tetragonal Li4TiAl2 in I4/mmm
functional: r²SCAN
highest Γ-point phonon frequency without LO–TO splitting: 370 cm-1
lowest optical phonon frequency: 114 cm-1
rms vibrational wavenumber: 228 cm-1